Computed values

According to optB86b-vdW, CsTaTe3 (P6_3/mmc) has a calculated energy gap of 0.0 eV.
At the r2SCAN meta-GGA level, CaYAl4 (F-43m) shows a magnetic moment of 0.0 μB/atom.